- ScOBr (scandium oxybromide) (Pmmn, orthorhombic), freestanding sheet, 2-layer-thick film: rVV10 electron effective mass m* 1.13 m₀
- Sr5Ta3SbO15 (P3m1): GAM electron effective mass m* 0.99 m₀
- SrLaCuSe3 (P2_1/m, monoclinic): HISS+SOC electron effective mass m* 0.46 m₀
- orthorhombic MgGeN2 (Pna21): r²SCAN electron effective mass m* 0.26 m₀
- Mg3ZnC4N8 (R-3m): vdW-DF2 electron effective mass m* 0.58 m₀
- Na3Tl2Br5 (C2/m, monoclinic): r2SCAN+SOC electron effective mass m* 1.12 m₀
- GaAl2As3 (Cmc2_1, orthorhombic): GGA-PBEsol electron effective mass m* 0.29 m₀
- CdSnSCl2 (Cmcm): MS-B86bl (remark: doubtful) electron effective mass m* 0.83 m₀
- HfZrMo4O16 (Pm): r²SCAN electron effective mass m* 0.93 m₀
- YScAlInN4 (P2/m, monoclinic): GGA-PBEsol (remark: doubtful) electron effective mass m* 0.43 m₀
- AgAu3Hg4Se4 (P-1, triclinic): GGA-PBEsol (remark: doubtful: the gap is so narrow that the bands may be inverted) electron effective mass m* 0.16 m₀
- Hf2SnS4Se2 (Cm, monoclinic), freestanding sheet, 1-layer slab: mTASK electron effective mass m* 0.49 m₀
- Al2Te2Se (I41md): mBEEF electron effective mass m* 0.45 m₀
- SrCrO4 (strontium chromate) (I4_1/a, tetragonal): r²SCAN electron effective mass m* 2.15 m₀
- Ga5N3As2 (C2, monoclinic): GGA-PBEsol electron effective mass m* 0.06 m₀
- Zn4SSe2Te (Amm2, orthorhombic): GGA-PBEsol electron effective mass m* 0.10 m₀